Simulation summary

Formula; Symmetry; Theory; Result
MgZrPd2Sb2; No. 122; r2SCAN meta-GGA; "mean atoms-in-molecules (AIM) basin volume for Mg 6.4 Å3; mean atoms-in-molecules (AIM) basin volume for Zr 15.2 Å3; mean atoms-in-molecules (AIM) basin volume for Pd 23.5 Å3; mean atoms-in-molecules (AIM) basin volume for Sb 29.4 Å3"
CuFe2(PO4)3; No. 15; r²SCAN+U; "mean atoms-in-molecules (AIM) basin volume for Cu 10.5 Å3; mean atoms-in-molecules (AIM) basin volume for Fe 7.3 Å3; mean atoms-in-molecules (AIM) basin volume for P 2.8 Å3; mean atoms-in-molecules (AIM) basin volume for O 15.0 Å3"